Calculated properties

elementary step CH2CO* + * → CH2* + CO* on Ru(10-15) by rev-vdW-DF2 (remark: this method missed its lab check; the saddle is mainly another motion than the bond's breaking) => activation barrier from the adsorbed reactant 0.72 eV, energy of the transition state relative to the gas-phase reactant -1.66 eV